According to HSE, germanium replacing aluminum (GeAl) in sapphire (Al$_2$O$_3$) (spin state with total moment 0 μB for defect charge -1 and 1 μB for defect charge -2) (remark: one charge is never the lowest (negative U); such values missed their lab check) has a Franck–Condon shift d$_{FC}$ in charge state -1, from the geometry of charge state -2 of 1.78 eV, a dimensionless Huang–Rhys coupling constant S for the defect relaxing in charge state -1 from its charge -2 geometry of 54, a 1D effective phonon energy ħΩ, charge -1, -1/-2 CCD of 28 meV, a 1D effective phonon energy ħΩ, charge -2, -1/-2 CCD of 25 meV and a full width at half maximum of the emission band at 0 K for hole capture at charge -2 of 0.61 eV. At the r²SCAN level, interstitial N in HfZrO4 in Pc (net spin 0 μB at charge +1 and 1 μB at charge 0) (remark: such values missed their lab check) shows a Franck–Condon shift d$_{FC}$ in charge state +1, from the geometry of charge state 0 of 1.36 eV. At the r²SCAN level, the zinc-vacancy pair (ZnAl–VAl) in wurtzite AlN (spin state with total moment 3 μB for defect charge -1 and 2 μB for defect charge -2) (remark: the spin is unsure; the pair isn't bound at some charges; such values missed their lab check) shows a Franck–Condon shift d$_{FC}$ in charge state -1, from the geometry of charge state -2 of 0.51 eV, a dimensionless Huang–Rhys coupling constant S for the defect relaxing in charge state -1 from its charge -2 geometry of 7.3, a 1D effective phonon energy ħΩ, charge -1, -1/-2 CCD of 56 meV, a Franck–Condon shift d$_{FC}$ in charge state -2, from the geometry of charge state -1 of 0.52 eV, a dimensionless Huang–Rhys coupling constant S for the defect relaxing in charge state -2 from its charge -1 geometry of 7.0 and a 1D effective phonon energy ħΩ, charge -2, -1/-2 CCD of 61 meV. According to HSE, vanadium replacing silicon next to a hydrogen interstitial in 4H-SiC in P6$_3$mc (quasi-cubic Si site, spin moment 1 μB in charge state -1 and 2 μB in charge state -2) (remark: such values missed their lab check) has a Franck–Condon shift d$_{FC}$ in charge state -1, from the geometry of charge state -2 of 0.35 eV, a dimensionless Huang–Rhys coupling constant S for the defect relaxing in charge state -1 from its charge -2 geometry of 4.0, a 1D effective phonon energy ħΩ, charge -1, -1/-2 CCD of 80 meV, a Franck–Condon shift d$_{FC}$ in charge state -2, from the geometry of charge state -1 of 0.35 eV, a dimensionless Huang–Rhys coupling constant S for the defect relaxing in charge state -2 from its charge -1 geometry of 4.1 and a 1D effective phonon energy ħΩ, charge -2, -1/-2 CCD of 78 meV. According to HSE, nitrogen replacing oxygen (NO) in monoclinic ZrO$_2$ (oxygen site having 3 zirconium neighbours, mean distance 2.09 Å, excess of spin-up over spin-down worth 1 μB at charge +4 and 0 μB at charge +3, charge +3 relaxed to a metastable form) (remark: it has rearranged away from the named sites; one charge is never the lowest (negative U); such values missed their lab check) has a Franck–Condon shift d$_{FC}$ in charge state +4, from the geometry of charge state +3 of 1.74 eV, a dimensionless Huang–Rhys coupling constant S for the defect relaxing in charge state +4 from its charge +3 geometry of 44, a 1D effective phonon energy ħΩ, charge +4, +4/+3 CCD of 36 meV, a Franck–Condon shift d$_{FC}$ in charge state +3, from the geometry of charge state +4 of 1.78 eV, a dimensionless Huang–Rhys coupling constant S for the defect relaxing in charge state +3 from its charge +4 geometry of 31 and a 1D effective phonon energy ħΩ, charge +3, +4/+3 CCD of 53 meV. At the HISS level, the arsenic self-interstitial ($\mathrm{As_{i}}$) in zinc-blende GaAs (total magnetization (μB): 0 for q = +1, 1 for q = 0, metastable minimum for q = 0) (remark: from an extrapolated curve; such values missed their lab check) shows a Franck–Condon shift d$_{FC}$ in charge state 0, from the geometry of charge state +1 of 0.69 eV. At the HSE level, indium replacing hafnium (InHf) in orthorhombic hafnium oxide (HfO$_2$) in Pca2$_1$ (spin state with total moment 1 μB for defect charge -2 and 0 μB for defect charge -3) (remark: one charge is never the lowest (negative U); the same atoms are lower as another defect; from an extrapolated curve; such values missed their lab check) shows a Franck–Condon shift d$_{FC}$ in charge state -3, from the geometry of charge state -2 of 1.39 eV and a dimensionless Huang–Rhys coupling constant S for the defect relaxing in charge state -3 from its charge -2 geometry of 53. At the r²SCAN level, the arsenic-vacancy pair (AsC–VC) in cubic C in Fd$\bar{3}$m (spin state with total moment 1 μB for defect charge 0 and 0 μB for defect charge -1) (remark: such values missed their lab check) shows a Franck–Condon shift d$_{FC}$ in charge state 0, from the geometry of charge state -1 of 0.04 eV, a dimensionless Huang–Rhys coupling constant S for the defect relaxing in charge state 0 from its charge -1 geometry of 0.41, a 1D effective phonon energy ħΩ, charge 0, 0/-1 CCD of 101 meV, a Franck–Condon shift d$_{FC}$ in charge state -1, from the geometry of charge state 0 of 0.05 eV, a dimensionless Huang–Rhys coupling constant S for the defect relaxing in charge state -1 from its charge 0 geometry of 0.46 and a 1D effective phonon energy ħΩ, charge -1, 0/-1 CCD of 111 meV. According to r²SCAN, nickel replacing yttrium (NiY) in bixbyite Y$_2$O$_3$ (Y site type: 6 × O at mean 2.28 Å, spin polarization 0 μB at q = +1 and 1 μB at q = 0) (remark: a lower electronic state was found; such values missed their lab check) has a Franck–Condon shift d$_{FC}$ in charge state +1, from the geometry of charge state 0 of 1.15 eV, a dimensionless Huang–Rhys coupling constant S for the defect relaxing in charge state +1 from its charge 0 geometry of 25, a 1D effective phonon energy ħΩ, charge +1, +1/0 CCD of 41 meV, a Franck–Condon shift d$_{FC}$ in charge state 0, from the geometry of charge state +1 of 1.21 eV, a dimensionless Huang–Rhys coupling constant S for the defect relaxing in charge state 0 from its charge +1 geometry of 32 and a 1D effective phonon energy ħΩ, charge 0, +1/0 CCD of 33 meV. At the HSE level, the indium-nitrogen pair ($\mathrm{In_{Ga}}$–$\mathrm{N_{i}}$) in α-GaN (spin state with total moment 1 μB for defect charge +2 and 2 μB for defect charge +1) (remark: the pair isn't bound at some charges; such values missed their lab check) shows a Franck–Condon shift d$_{FC}$ in charge state +2, from the geometry of charge state +1 of 0.80 eV, a dimensionless Huang–Rhys coupling constant S for the defect relaxing in charge state +2 from its charge +1 geometry of 22, a 1D effective phonon energy ħΩ, charge +2, +2/+1 CCD of 32 meV, a Franck–Condon shift d$_{FC}$ in charge state +1, from the geometry of charge state +2 of 1.03 eV, a dimensionless Huang–Rhys coupling constant S for the defect relaxing in charge state +1 from its charge +2 geometry of 25 and a 1D effective phonon energy ħΩ, charge +1, +2/+1 CCD of 39 meV. According to HSE, the platinum-fluorine pair ($\mathrm{Pt_{Si}}$–$\mathrm{F_{i}}$) in Si-I (total magnetization (μB): 0 for q = +1, 1 for q = 0, metastable minimum for q = +1) (remark: such values missed their lab check) has a Franck–Condon shift d$_{FC}$ in charge state +1, from the geometry of charge state 0 of 0.12 eV, a dimensionless Huang–Rhys coupling constant S for the defect relaxing in charge state +1 from its charge 0 geometry of 6.1, a 1D effective phonon energy ħΩ, charge +1, +1/0 CCD of 20 meV, a Franck–Condon shift d$_{FC}$ in charge state 0, from the geometry of charge state +1 of 0.12 eV, a dimensionless Huang–Rhys coupling constant S for the defect relaxing in charge state 0 from its charge +1 geometry of 6.1 and a 1D effective phonon energy ħΩ, charge 0, +1/0 CCD of 19 meV. At the r²SCAN level, osmium replacing gallium (OsGa) in monoclinic Ga$_2$O$_3$ (Ga site type: 6 × O at mean 2.00 Å, spin polarization 3 μB at q = +2 and 2 μB at q = +1) (remark: such values missed their lab check) shows a Franck–Condon shift d$_{FC}$ in charge state +2, from the geometry of charge state +1 of 0.80 eV, a dimensionless Huang–Rhys coupling constant S for the defect relaxing in charge state +2 from its charge +1 geometry of 15, a 1D effective phonon energy ħΩ, charge +2, +2/+1 CCD of 44 meV, a Franck–Condon shift d$_{FC}$ in charge state +1, from the geometry of charge state +2 of 0.82 eV, a dimensionless Huang–Rhys coupling constant S for the defect relaxing in charge state +1 from its charge +2 geometry of 15 and a 1D effective phonon energy ħΩ, charge +1, +2/+1 CCD of 45 meV. At the HSE level, germanium replacing lanthanum (GeLa) in hexagonal La$_2$O$_3$ (spin state with total moment 0 μB for defect charge +1 and 1 μB for defect charge 0) (remark: one charge is never the lowest (negative U); such values missed their lab check) shows a Franck–Condon shift d$_{FC}$ in charge state +1, from the geometry of charge state 0 of 2.01 eV, a dimensionless Huang–Rhys coupling constant S for the defect relaxing in charge state +1 from its charge 0 geometry of 59, a 1D effective phonon energy ħΩ, charge +1, +1/0 CCD of 32 meV and a 1D effective phonon energy ħΩ, charge 0, +1/0 CCD of 31 meV. At the r²SCAN level, the sulfur-zirconium pair (SO–ZrSi) in α-quartz SiO$_2$ in P3$_2$21 (total magnetization (μB): 0 for q = +2, 1 for q = +1, metastable minimum for q = +2) (remark: it has rearranged away from the named sites; such values missed their lab check) shows a Franck–Condon shift d$_{FC}$ in charge state +1, from the geometry of charge state +2 of 3.36 eV. At the DD-r2SCAN level, the phosphorus-vacancy pair (PSi–VN) in β-Si$_3$N$_4$ in P6$_3$/m (N site type: 3 × Si at mean 1.74 Å, spin polarization 1 μB at q = -1 and 0 μB at q = -2) (remark: one charge is never the lowest (negative U); such values missed their lab check) shows a Franck–Condon shift d$_{FC}$ in charge state -1, from the geometry of charge state -2 of 1.45 eV, a dimensionless Huang–Rhys coupling constant S for the defect relaxing in charge state -1 from its charge -2 geometry of 24, a 1D effective phonon energy ħΩ, charge -1, -1/-2 CCD of 55 meV, a Franck–Condon shift d$_{FC}$ in charge state -2, from the geometry of charge state -1 of 1.45 eV, a dimensionless Huang–Rhys coupling constant S for the defect relaxing in charge state -2 from its charge -1 geometry of 29 and a 1D effective phonon energy ħΩ, charge -2, -1/-2 CCD of 46 meV.